Calculated properties

Calculations on cobalt substituting for iridium in CrFe₄Ir (No. 216) (1 of 4 replaced) with HSE yield a density of states within about 0.4 eV of the Fermi level of 0.493 states/eV per atom, a spin polarisation near the Fermi level of -17.42 %, a net spin moment of the cell of 65.78 μB and a largest spin moment on one atom of 3.588 μB.
With HSE, we obtain for ScMnFe2C (P4/mmm) a density of states within about 0.4 eV of the Fermi level of 0.344 states/eV per atom, a spin polarisation near the Fermi level of -15.21 % and a largest spin moment on one atom of 3.137 μB.
With GGA-PBEsol, we obtain for Al substituting for Ga in V6PtGa (Pm-3) (1 in 4) a density of states within about 0.4 eV of the Fermi level of 1.223 states/eV per atom.
With HSE, we obtain for In substituting for Au (5-fold site) in Sr2Au3AgGa4 (C222) (1 in 9) a density of states within about 0.4 eV of the Fermi level of 0.369 states/eV per atom.
With SG4, we obtain for silicon substituting for germanium in Y₂AgGe₂ (No. 127) (1 of 12 replaced) a density of states within about 0.4 eV of the Fermi level of 0.462 states/eV per atom.
With r²SCAN, we obtain for Nb₄AlSnC₂ (No. 187) a density of states within about 0.4 eV of the Fermi level of 0.440 states/eV per atom.
Calculations on the neutral nitrogen vacancy (5-fold site) in Hf₄N₅ (No. 87) (simulation box of 36 atoms) with r2SCAN+SOC yield a density of states within about 0.4 eV of the Fermi level of 0.202 states/eV per atom.
Calculations on Zr₂Co₃Ni₃ (No. 47) with r²SCAN yield a density of states within about 0.4 eV of the Fermi level of 0.483 states/eV per atom, a spin polarisation near the Fermi level of -73.88 % and a largest spin moment on one atom of 1.158 μB.
With DFT-LDA, we obtain for silicon substituting for germanium in Y₅Ge₃C (No. 193) (1 of 12 replaced) a density of states within about 0.4 eV of the Fermi level of 0.569 states/eV per atom.
Calculations on the neutral zirconium vacancy (14-fold site) in Zr₆RhAs₂ (No. 157) (simulation box of 27 atoms) with GGA-PBEsol yield a density of states within about 0.4 eV of the Fermi level of 0.809 states/eV per atom.
With BEEF-vdW, we obtain for SrAuZnGa2 (I-4m2) a density of states within about 0.4 eV of the Fermi level of 0.434 states/eV per atom.
Calculations on TiVPt₆ (No. 123) with mBEEF yield a density of states within about 0.4 eV of the Fermi level of 0.621 states/eV per atom, a spin polarisation near the Fermi level of 44.31 % and a largest spin moment on one atom of 1.842 μB.
Calculations on a neutral silver-on-magnesium antisite defect (next to 4 Ag, 3 Ga and 7 Mg) in Mg₆Ag₂Ga (No. 164) (simulation box of 36 atoms) with r²SCAN yield a density of states within about 0.4 eV of the Fermi level of 0.274 states/eV per atom.
With GGA-PBEsol, we obtain for Sn substituting for Bi in U3Bi4 (I-43d) (6.25% Sn) a density of states within about 0.4 eV of the Fermi level of 2.789 states/eV per atom, a spin polarisation near the Fermi level of 79.52 %, a net spin moment of the cell of 25.37 μB and a largest spin moment on one atom of 2.014 μB.
Calculations on a neutral In vacancy in Ba5InSi2 (I4/mcm) (32-atom cell) with r²SCAN yield a density of states within about 0.4 eV of the Fermi level of 0.723 states/eV per atom.
Calculations on Pd substituting for Ru in RuO2 (Pa-3) (1 in 8) with GGA-PBEsol yield a density of states within about 0.4 eV of the Fermi level of 0.498 states/eV per atom.